Calculated properties

crystal	system	functional	remark	nuclear quadrupole interaction constant C_Q(¹¹⁵In) [MHz]	electric field gradient asymmetry parameter
amorphous InGaZnO_x (In/Ga/Zn molar ratio 3/1/2)	In atom (bonded to 6 O at 2.07 to 2.62 Å), no defects, quench #6	r²SCAN	such values missed their lab check, which had only other elements; a learned potential made the glass	-210	0.85